HSE06+D3 gives ordered In0.5Ga0.5Te (Pm, No. 6) a calculated electronic band gap of 0.67 eV.
HSE06 predicts that Bi2O2Te (I4/mmm) has a calculated electronic band gap of 0.30 eV.
HSE06 predicts that ordered BaSr0.5Ca0.5InSbO6 (P1, No. 1) has a calculated electronic band gap of 3.30 eV.
HSE06 predicts that Ag2AuRhS4 (Pbam, No. 55) has a calculated electronic band gap of 1.43 eV.
r2SCAN predicts that ZrPtBe (Pnma, No. 62) has a calculated electronic band gap of 0.00 eV.
r2SCAN predicts that LuW2C3 (P6_3/mmc, No. 194) has a calculated electronic band gap of 0.00 eV.
HSE06 predicts that MoTeSe (R3m, No. 160) has a calculated electronic band gap of 1.17 eV.
HSE06 gives YWB4 (Pbam, No. 55) a calculated electronic band gap of 0.00 eV.
DD-r²SCANH with spin-orbit coupling predicts that Na3YSi6O15 (C2/m, No. 12) has a calculated electronic band gap of 9.04 eV.
HSE06 predicts that GaAlN2 (P3m1) has a calculated electronic band gap of 4.20 eV.
HSE06 gives In3S2 (C2/m, No. 12) a calculated electronic band gap of 1.03 eV.
HSE06 gives LiAlSiS4 (Pc, No. 7) a calculated electronic band gap of 3.68 eV.